First-principles data

MgZrF6 (magnesium hexafluorozirconate) (space group P4/mmm, #123), ε_biax = +2.4% in the (001) plane, all other strains zero by OFR2 -> strain energy 14.09 meV/atom, ⟨σ∥⟩ (tension positive) 5.379 GPa
Bi2RuAlO6 (space group R-3m) by PBEsol -> average DOS within approximately ±0.2 eV of the Fermi level 0.321 states/eV per atom, spin polarisation near the Fermi level -84.71 %, largest atomic spin magnetic moment 0.762 μ_B
Fe3Co2Al3 (space group R3m, #160) by MACE-MPA-0 (machine-learned potential) -> elastic stiffness constant C44 91.09 GPa, VRH Poisson's ratio 0.260, polycrystalline longitudinal sound velocity 6.990 km s⁻¹, transverse wave speed cT in a polycrystalline solid 3.980 km s⁻¹, Debye temperature (elastic) 579.1 K
Fe5Co4Pt (space group P4/mmm), +2.4% uniaxial strain along [001] by PET-OMat-S (machine-learned potential) -> strain energy 2.307 meV/atom, applied uniaxial stress (σ > 0 for tension) 2.649 GPa
CdPb4S5 (space group I4/mmm) by r2SCAN -> me* 0.26 mₑ
Bi7PS12 (space group Pm, #6) by SevenNet-0+D3(BJ) (machine-learned potential) -> ΔHf -0.44 eV per atom
P4Ta2O11 (space group P-1, #2) by GW (G₀W₀@r²SCAN) -> theoretical E_gap 4.38 eV
Ta3B4 (space group Immm, #71), +4.5% shear deformation between [100] and [001] by optB88-vdW -> average DOS within approximately ±0.2 eV of the Fermi level 0.259 states/eV per atom
VTe2 (vanadium ditelluride) (space group R3m, #160), pressurized to 1 GPa by LDA (remark: doubtful: differences from other cells or methods may come from unequal k-meshes, smearings or other settings) -> net spin moment 0.19 Bohr magnetons per atom
BaHOBr (space group P63mc), on the lattice of SrHOBr by HSE12 -> theoretical minimum direct energy gap 6.730 eV
Cu3AsTe4 (space group I-42m, #121) by PET-OMat-S (machine-learned potential) -> Voigt–Reuss–Hill shear modulus 15.32 GPa, Hill-averaged Young's modulus 41.89 GPa, elastic stiffness constant C11 68.05 GPa, elastic stiffness constant C12 46.49 GPa, elastic stiffness constant C13 45.23 GPa, elastic stiffness constant C33 63.31 GPa
Sr2LuBiO6 (space group C2/m, #12), (010)-plane biaxial strain: -1.6% by PET-OMat-S (machine-learned potential) -> strain energy 6.370 meV/atom, ⟨σ∥⟩ (tension positive) -4.381 GPa
Ru2CoAl (space group P4/mmm, #123) by PBEsol -> bulk elastic modulus 248 GPa
VPd3 (space group Pm-3m, #221), AFM ↑↑↓↓ by PBEsol -> net spin moment 0.00 Bohr magnetons per atom
Ti2Rh2In (space group P4/mbm, #127), using the Ti2Co2In cell parameters by PBEsol -> average DOS within approximately ±0.2 eV of the Fermi level 0.618 states/eV per atom
LaPdGa2 (space group Cmcm) by PET-MAD-S 1.6 (machine-learned potential) -> ΔHf -0.85 eV per atom